Computed values

DD-RSH-CAM gives rhombohedral ordered In₀.₅Al₀.₅N (R3m, rhombohedral) ((101̄0) in-plane biaxial strain of +1.6%) a calculated smallest valence-to-conduction band gap at the same k-point of 1.819 eV. Experimentally, In0.5Al0.5N (alloy, wurtzite, P63mc) has an optical gap of 2.56 eV (film, sputtered on sapphire, degenerate n-type 10^20-10^21 cm-3, Burstein-Moss shifted). LC-ωPBE predicts that monoclinic MoZnO₄ (P2/c, monoclinic) (uniaxially strained by +1.5% along [001]) has a calculated smallest valence-to-conduction band gap at the same k-point of 9.180 eV, an energy difference ΔE with respect to the unstrained lattice of 1.517 meV/atom and a uniaxial stress (tension positive) of 2.888 GPa. In the lab, unstrained MoZnO4 (wolframite, P2/c) shows a band gap of 3.22 eV.